Computed values

zincblende zinc selenide [F-43m, No. 216], In–Cl complex (In_Zn–Cl_Se), in the q = 0 charge state by r²SCAN -> average Bader charge of 2 Se atoms 4.2 Å from the defect center -0.79 e, average Bader charge of 2 Se atoms 4.5 Å from the defect center -0.79 e, average Bader charge of 2 Zn atoms 4.6 Å from the defect center 0.79 e, Bader effective charge of an individual Zn atom at a distance of 4.8 Å from the defect center 0.80 e, Bader effective charge of an individual Zn atom at a distance of 5.1 Å from the defect center 0.81 e
Si-Si back-bond oxidation of edge Si(OH)F-Si on an H-saturated Si10 cluster mimicking a (100) silicon face, by H2O2 and NH3 in water, 1 mol dm⁻³ preassociated etchant, 3 further water molecules treated explicitly, oxidation in more than one elementary step by ωB97M-V/SMD//B3LYP-D4 (remark: this method missed its lab check; a lower path may exist) -> gas-phase electronic energy component of the Gibbs free energy of activation at 25 °C -25.0 kJ mol⁻¹, continuum solvation contribution to ΔG‡ at 25 °C 0.1 kJ mol⁻¹, zero-point component ΔE_ZPE of the Gibbs activation energy at 25 °C 3.2 kJ mol⁻¹, thermal correction to ΔH‡ at 25 °C (ZPE not included) 2.8 kJ mol⁻¹, −TΔS‡ at 25 °C 51.8 kJ mol⁻¹
gas-phase formation of Pt(CH3)Cl(CO)2 and Ga(CH3)2Cl from PtCl2(CO)2 and Ga(CH3)3 via ligand exchange by r2SCAN-D4//ωB97X-D3(BJ) (remark: not checked against measurements) -> enthalpy of reaction at 298 K -85.0 kJ mol⁻¹
wurtzite AlN [P63mc], Sb on N's site, net spin 2 μB at charge +2 and 1 μB at charge +1 by r²SCAN (remark: the spin is unsure; such barriers missed their lab check, and real ones can be far lower) -> Marcus barrier height for hole trapping at the defect with charge +1 0.04 eV
reaction Hf(NH3)(Cp)* → Hf(NH3)* + (Cp)* on Hf/N-terminated HfN(100) by r2SCAN+rVV10//rev-vdW-DF2 (remark: this method puts whole depositions too far uphill) -> reaction energy E_rxn, non-interacting separate adsorbates 0.61 eV
TiO2(001) (anatase, hydroxylated, terminal OH at 4.7 nm⁻²), surface O atom (bonded to H and 2 Ti, and to Ti of the adsorbate; 1.2 Å below the adsorbate-free surface's top heavy atom) beside the adsorbed product of the step O-Ti(OEt)3* + H2O → O-Ti(OH)(OEt)2* + EtOH (earlier: Ti(OEt)4 monomer binds at O-H and loses OEt as EtOH), θ = 0.78 nm⁻² by r2SCAN on r2SCAN+rVV10 geometries (remark: the real surface's full reconstruction is left out; the product may have lower forms) -> atoms-in-molecules (AIM) charge on O in the ground state -1.32 e, Bader charge on core-ionised O, counting the hole's positive charge -1.03 e
interphase-boundary diffusion of O along coincidence-matched Mo(110)/N-terminated WC-prototype TaN(0001), 15:14 coincidence cell, rotation angle 0.4°, TaN strained by 1.4% and -0.7% by RPBE (remark: the same calculation in r2SCAN missed its lab check; an idealized interface; metastable, as the host can rebuild around the defect) -> segregation energy referenced to the solute's lowest-energy site in bulk Mo (negative values favor segregation) -2.07 eV
a-InGaZnO (In:Ga:Zn = 10:1:1), nearest metal to an H on metal at interstitial H (charge -1) by HSE06 ΔSCF on r2SCAN geometries (remark: not checked against measurements; a learned potential made the glass; without the cell's charged background, about 0.2 eV higher per unit of positive charge; some sites aren't minima in HSE06; some sites include a lasting rearrangement of the glass; most sites probably have a lower form) -> average In 3d chemical shift at 24 indium sites from the mean indium binding energy in the defect-free film -0.11 eV, lower end of the range of In 3d binding-energy shifts ΔE_b at 24 In sites (zero at the In mean of the film without defects) -0.61 eV, In 3d core-level binding energy shift relative to the In average in the defect-free film (maximum over 24 sites where the atom is In) 0.32 eV, ΔBE(In 3d) vs. the defect-free film's In mean, avg. of the 10 sites bonded to 4 O + 1 H 0.04 eV, ΔBE(In 3d) vs. the defect-free film's In mean, avg. of the 14 sites bonded to 5 O + 1 H -0.22 eV
a-InGaZnO (In:Ga:Zn = 2:1:2), Ga atom (with a share of the trapped electrons; neighbours O at 1.91, 1.96 and 2.01 Å; nearest metal In at 2.78 Å; 1.56 Å from the defect) at an O vacancy with one H 2.2 Å away (charge -1; as H on metal; the missing O was bonded to 3 In and 1 Ga; the metals nearest to the vacant site are Ga at 1.6 Å, In at 2.2 Å, In at 2.5 Å, In at 2.5 Å and Ga at 3.4 Å) by r2SCAN ΔSCF (remark: not checked against measurements; a learned potential made the glass; it may ionize in a larger cell; metals trap two of the electrons, and in HSE06 such forms are almost never as stable as charge +1; without the cell's charged background, about 0.2 eV higher per unit of positive charge) -> Ga 2p core-level binding energy shift relative to the Ga average in the defect-free film -0.45 eV
reaction Cu(CF3C(O)CC(CF3)O)(cod)* → Cu(cod)* + CF3C(O)CC(CF3)O* on Al-terminated θ-CuAl2(001), cod: 1,5-cyclooctadiene by rev-vdW-DF2 (remark: this method missed its lab check) -> E_a from the adsorbed reactant 0.15 eV
monoclinic zirconia [P21/c, No. 14], Ga–C complex (Ga_Zr–C_O), charge 0, spin 1/2, on the O site with 3 Zr at a mean 2.09 Å, about C1 symmetry, nucleus: O with 4 Zr at 2.13 to 2.36 Å, 2.81 Å from the atom with the most spin by DD-PBE0 on HSE06 geometries (remark: this charge is never the stable one) -> ¹⁷O A_iso -9.26 MHz, electron–nuclear dipolar coupling constant T for ¹⁷O (A∥ = A_iso + 2T) -2.59 MHz, nuclear quadrupole coupling constant of ¹⁷O -1.10 MHz, Voronoi spin population of the atom 0.018 electrons
amorphous SiO2 with a surface OH density of 4.1 nm⁻², band of the symmetric C-H stretch of CH3 bonded to Si (2 modes per cell) at the reacting site after the step O-H* + SiMe3(OEt) → O-SiMe2(OEt)* + CH4, cell area 1.5 nm² by rev-vdW-DF2 (remark: one small patch, and a learned potential made the glass; the product may have lower forms) -> bond length averaged over the stretching bonds 1.102 Å
indium antimonide-I, K atom occupying an In lattice site (K_In) by HSE (remark: a further charge may be stable; this method missed its lab check) -> sole stable charge state 0.00 e
non-crystalline Al2O3 on (001)-oriented In2O3 in the bixbyite structure, added Cl atom (bonded to 4 In at 2.43 to 2.79 Å; 2.5 Å into the bixbyite In2O3 from the interface) at an O vacancy with added Cl (charge +1; 2.5 Å into the bixbyite In2O3 from the interface) in a stack by PBEsol ΔSCF on HSE06 geometries (remark: atoms' shifts narrowly missed their lab check; one small model of the interface; includes a wider rearrangement of the stack) -> core-level Cl 2p3/2 binding energy (from the valence band maximum of bixbyite In2O3, calibrated to one measured line) 197.83 eV
amorphous ternary oxide containing gallium and zinc in a mole ratio of 5 to 1, Ga atom (bonded to 4 O at 1.79 to 1.86 Å), undefected host, quenched structure no. 7 by HSE06 on r2SCAN geometries (remark: such values missed their lab check; a learned potential made the glass) -> NQCC C_Q for Ga-71 -15.8 MHz
bare C54-TiSi2(001), recoil ejection of Ti from the surface, kick along the outward normal to the Ti atom, which has 2 Ti-Ti and 8 Ti-Si bonds to the surface and lies 0.07 Å below the highest atom, 1.57 nm² cell at 0 K, one trajectory after a recoil of 7.239 eV by r2SCAN molecular dynamics -> normal kinetic energy of the Ti atom at 9.79 fs 6.41 eV, normal kinetic energy of the Ti atom at 20.92 fs 5.14 eV, normal kinetic energy of the Ti atom at 33.46 fs 3.88 eV, normal kinetic energy of the Ti atom at 45.49 fs 2.92 eV, normal kinetic energy of the Ti atom at 62.5 fs 1.99 eV, normal kinetic energy of the Ti atom at 79.49 fs 1.41 eV
bare Ir(111), reaction Ru(EtCp)2 → C14H17Ru* + H* (dissociative adsorption), 1.02 nm² cell by rev-vdW-DF2//r2SCAN+rVV10 (remark: r2SCAN+rVV10 missed its lab check on barriers; a lower path may exist; other bonds change too; the product has a lower form) -> reverse barrier 0.61 eV
cubic trinickel silicide [Pm-3m, No. 221], La atom occupying a Ni lattice site (La_Ni), chemical potentials bounded by the elemental phases or spontaneous vacancy formation, competing compounds not considered by RPBE on r2SCAN geometries (remark: not checked against measurements) -> dissolution energy of La from bulk La (Ni-rich) 3.63 eV, dissolution energy of La from bulk La (Si-rich) 3.06 eV
elementary step CH3CH2OH* → CH3CHOH* + H* on PF3-covered Ru(0001) with 2.9 preadsorbed PF3 per nm², surface cell area 1.02 nm² by harmonic transition-state theory on RPBE//rev-vdW-DF2 -> base-10 logarithm of the forward reaction rate constant in s⁻¹ at 200 °C 5.1, base-10 logarithm of the forward reaction rate constant in s⁻¹ at 300 °C 6.4, base-10 logarithm of the forward reaction rate constant in s⁻¹ at 400 °C 7.3, log₁₀(k_−1/s⁻¹), reverse step, per site with θ = 1 for each reacting adsorbate, T = 300 °C 7.2
monoclinic hafnium oxide [P21/c, No. 14], Y–C complex (Y_Hf–C_O), lowest-energy configuration for each charge state by r²SCAN (remark: not checked against measurements) -> defect relaxation volume in charge state +2 at E_F = E_VBM 3.7 Å³, relaxation volume for q = +2, E_F at the CBM 5.4 Å³
cubic tantalum [Im-3m, No. 229], substitutional Pd on the Ta site at the 1/2⟨111⟩ edge dislocation, slip vector 1/2⟨111⟩ on (110), line sense along ⟨112⟩, one defect per 8.0 Å of dislocation length by GGA-PBEsol -> shortest interatomic distance to Pd at the core 2.56 Å, Löwdin Q(Pd), core site 0.39 e, distance of the lowest-energy site from the dislocation core centre 0.9 Å, excess Voronoi volume of its most stable site in the clean dislocation core -2.7 %
adsorbate-free W(100), one impact of a neutral 25 eV He atom, normally incident, aimed 1.21 Å from one top-layer W atom and 1.58 Å from another, substrate temperature 0 K, depths relative to the highest substrate atom, negative above it by r2SCAN molecular dynamics (remark: the slab is thin for this impact; one trajectory, not a mean) -> projectile depth after 340.9 fs 9.05 Å
[Sc(C4H5O6)(H2O)6]2+ in water, dodecahedral, singlet, ligand bound by 1 alcohol OH and 1 carboxyl O, protonated at alcohol O, carboxyl O and coordinated alcohol O; ligand, in any protonation state: L-tartrate by ωB97M-V/SMD//B3LYP-D4 with 12 explicit outer waters -> total IAO charge on the outer water molecules 0.65 e
interstitial O near the a-HfO2/a-In3GaZn2O8 interface, 0.3 Å into the amorphous In3GaZn2O8 layer from interface #2, charge-0 geometry bonded to 1 Hf + 1 In + 1 O, charge--2 geometry bonded to 2 Hf + 1 In by r²SCAN (remark: one site in one model; not converged with the cell's size; its depth differs with its charge; the same calculation in HSE06 missed its lab check) -> effective electron correlation energy, U_eff, of the defect in charge state -1 -1.12 eV